Computed values

Within r2SCAN+rVV10, the reaction Co(CO)3(NO) → Co(CO)3* + NO* at a full inhibitor layer of aniline (bound by aniline → C6H6N* + ½ H2; 4.5 per nm²) on bare TiN(100) slab (1.78 nm² cell) (remark: not checked against measurements) is found to have an E(adsorbed products) − E(separated reactants) of 1.48 eV.
Within optB88-vdW//r2SCAN+rVV10, the reaction O-H* + HfCl4 → O-HfCl3* + HCl at a full inhibitor layer of pivalic acid (bound by tBuCOOH + OH* → C5H9O2* + H2O; 3.3 per nm²) on amorphous HfO2 with 6.7 OH per 100 Å² of surface (1.19 nm² cell) (remark: not checked against measurements; one patch of a glass that a learned potential made; the inhibitors move aside, over an unknown barrier) is found to have an E(adsorbed products) − E(separated reactants) of -0.91 eV and an E(separated products) − E(separated reactants) of -0.21 eV.
The reaction AlMe2(OiPr) → AlMe(OiPr)* + Me* (AlMe2(OiPr) = isopropoxodimethylaluminium) at a full inhibitor layer of butanethiol (bound by BuSH → C4H9S* + ½ H2; 6.1 per nm²), less one molecule per cell, on clean tungsten (110) surface (1.48 nm² cell) was studied in rev-vdW-DF2//r2SCAN+rVV10 (remark: not checked against measurements; the inhibitors move aside, over an unknown barrier; the reference layer relaxed to a lower form), where its E(adsorbed products) − E(separated reactants) equals -0.58 eV.
The reaction [C2H4S2]H* + HfCl4 → [C2H4S2]HfCl3* + HCl at a full inhibitor layer of 1,2-ethanedithiol (bound by ethanedithiol → C2H5S2* + ½ H2; 6.1 per nm²) on clean copper (111) surface (1.48 nm² cell) was studied in r2SCAN+rVV10 (remark: not checked against measurements), where its E(adsorbed products) − E(separated reactants) equals -0.07 eV.
The reaction [C2H3O2]* + Ru(EtCp)2 → EtCp* + [C2H3O2]Ru(EtCp)* (Ru(EtCp)2 = bis(ethylcyclopentadienyl)ruthenium) at a full inhibitor layer of acetic acid (bound by AcOH + OH* → C2H3O2* + H2O; 4.1 per nm²), less one molecule per cell, on native oxide of molybdenum, modeled as amorphous MoO3 with 4.1 OH per nm² (1.46 nm² cell) was studied in rev-vdW-DF2//r2SCAN+rVV10 (remark: not checked against measurements; a structure isn't fully relaxed; one patch of a glass that a learned potential made; the reference layer relaxed to a lower form), where its E(adsorbed products) − E(separated reactants) equals 1.25 eV.
Within r2SCAN+rVV10, the reaction Hf(NMe2)4 → C8H23HfN4* + H* (by C-H scission, on the surface's metal atoms; Hf(NMe2)4 = tetrakis(dimethylamido)hafnium) at a full inhibitor layer of (dimethylamino)trimethylsilane (bound by SiMe3(NMe2) → SiC3H9* + C2H6N*; 1.1 per nm²) on Mo(110)-(2×1)-O (0.5 ML, threefold hollow sites) (1.82 nm² cell) (remark: not checked against measurements; no path to this product was searched; the inhibitors move aside, over an unknown barrier) is found to have an E(adsorbed products) − E(separated reactants) of -1.90 eV.
The reaction Hf(OtBu)4 → C16H35HfO4* + H* (by C-H scission, on the surface's metal atoms; Hf(OtBu)4 = tetrakis(tert-butoxo)hafnium) on Ru(0001), with a quarter layer of O in hcp hollows (2×2) (1.76 nm² cell) was studied in rev-vdW-DF2//r2SCAN+rVV10 (remark: not checked against measurements; other bonds change too), where its reaction energy from the separated reactants to the adsorbed products, with the surface annealed equals -1.48 eV.
Within rev-vdW-DF2//r2SCAN+rVV10, the reaction O-[C3H9Si]* + HfCl4 → O-HfCl3* + [C3H9Si]Cl at a full inhibitor layer of (dimethylamino)trimethylsilane (bound by SiMe3(NMe2) + H* → SiC3H9* + C2H7N; 2.8 per nm²) on hydroxylated wurtzite ZnO(0001), with 5.6 bridging OH per nm² (1.44 nm² cell) (remark: not checked against measurements; the polar slab has an unscreened field) is found to have an E(separated products) − E(separated reactants) of -1.40 eV.